formula & case & theory & remark & distance between Ge and Si at the transition state, the shorter of two bonds the reaction forms [Å] & TS bond distance Ge-Si, longer of the two bonds formed in the reaction [Å] & TS bond length of the Ge–Ge bond that is cleaved [Å] & lower limit of the transition-state imaginary frequency [cm^-1] \\
\hline
clean strained-Si (001) surface (2×1, +3.0% in-plane strain) & reaction Ge2H6(g) → GeH3* + GeH3* (dissociative adsorption; the two halves go to facing atoms of two dimer rows) at whichever two nearby dimer atoms give the lowest path (bare Si and bare Si), 2.51 nm² surface cell & r²SCAN+rVV10 & - & 2.75 & 3.14 & 2.60 & 115 \\
H-passivated Si₀.₅Ge₀.₅(001)-2×1, except at the reaction site & reaction Ge2H6(g) → GeH3* + GeH3* (dissociative adsorption) at the two atoms of one dimer (bare Si and bare Si), 2.46 nm² surface cell & r²SCAN+rVV10 & one random arrangement of the alloy & 2.78 & 3.35 & 2.62 & 117 \\